| Compound | Symmetry | Case | Method | Remark | Result |
|---|---|---|---|---|---|
| Cr5BSi3 | P63/mcm | Ge substituting for Si, 1 in 12 | mBEEF | doubtful: it includes the strain energy of another functional's geometry | substitution energy 0.52 eV |
| MnCo2Ge | P4/mmm | neutral Mn vacancy, 32-atom cell, from the pure elements | r²SCAN | - | defect formation energy 3.10 eV |
| IrCoNi2Al4 | #107 | - | BLYP | - | density of states within about 0.4 eV of the Fermi level 0.488 states/eV per atom |
| HgAsP | #160 | - | r²SCAN | - | mean electron mass 0.25 m_e |
| CaCr2Se4 | P2/m | Ti substituting for Cr (site 2 of 2), 1 in 8 | GGA-PBEsol | doubtful: the moment doesn't fit the electron count, so bands are partly filled on this k-mesh | net spin moment of the cell 21.65 μB; largest spin moment on one atom 2.923 μB |
| HfZr4MoN6 | P3m1 | Ta substituting for Zr (site 1 of 4), 1 in 16 | HSE | - | density of states within about 0.4 eV of the Fermi level 0.243 states/eV per atom |
| YWN3 | Pm | S substituting for N (site 2 of 3), 1 in 21 | GGA-PBEsol | - | substitution energy 0.22 eV |
| Ti8In | I4/mmm | (100) surface, 17.7 Å film | r2SCAN+D3(BJ)-ATM | - | density of states within about 0.2 eV of the Fermi level 1.321 states/eV per atom |
| PtAuAl2 | #14 | - | PET-OMat-S (machine-learned potential) | - | energy of formation -0.68 eV/atom |
| Cu2NbVO6 | #146 | - | r²SCAN | doubtful | mean distance from Nb to its 3 nearest neighbours 1.898 Å |
| B2 CoFe | Pm-3m | As substituting for Co, 1 in 16 | r²SCAN | - | substitution energy 1.56 eV |
| TiCu2Al | #225 | - | sX-LDA | - | density of states within about 0.4 eV of the Fermi level 0.355 states/eV per atom |
| Tl2HgBr4 | C2/m | (110) surface, 8.4 Å film | HSEsol | - | calculated band gap 3.75 eV |
| Ta5Ru6Ni | #71 | - | SevenNet-l3i5 (machine-learned potential) | doubtful: it relaxed to a cell whose proportions differ from the given one's by over 8%; without LO-TO splitting | top optical phonon 197 cm-1 |
| As2O3 (diarsenic trioxide) | #5 | nanosheet, 2 monolayers | BEEF-vdW | - | electron affinity 2.25 eV |
| B5N2PAs2 | #8 | neutral vacant N site (site 1 of 2), supercell of 30 atoms | DD-r2SCANH | doubtful | calculated widest gap near the Fermi level 0.842 eV |
| CdHg3ZnTe5 | #8 | neutral vacant Te site (site 4 of 5), 30-atom cell, chemical potentials of the pure elements | GGA-PBEsol | - | defect formation energy 2.52 eV |
| BaAu3In3 | Pmmn | - | GGA-PBEsol | - | bulk modulus 71 GPa |
| La2Ir4ZnGe3 | #115 | neutral Ge-on-Ir antisite (site 1 of 3), supercell of 30 atoms | r2SCAN+rVV10 | - | density of states within about 0.4 eV of the Fermi level 0.533 states/eV per atom |
| HgIn2PbCl4 | C2/m | Sn substituting for In, 1 in 6 | LDA | doubtful: it includes the strain energy of another functional's geometry | substitution energy 0.73 eV |
| CdHgZnSe3 | #156 | neutral Se-on-Hg antisite (site 1 of 2), 36-atom cell, chemical potentials of the pure elements | r²SCAN | - | defect formation energy 1.65 eV |
| Sc2ZrGa2 | P4/mbm | (100) surface, 11.4 Å film | LDA | - | work function 3.75 eV |
| rock salt gallium(II) telluride | - | Pb replacing Ga, on 1 of 27 sublattice sites | HSE | doubtful | density of states within about 0.4 eV of the Fermi level 0.437 states/eV per atom |
| Mg3Zn4O7 | #146 | neutral vacant O site (site 3 of 3), supercell of 28 atoms | RS-DDH | - | calculated widest gap near the Fermi level 3.945 eV; calculated gap between filled and empty levels 3.945 eV |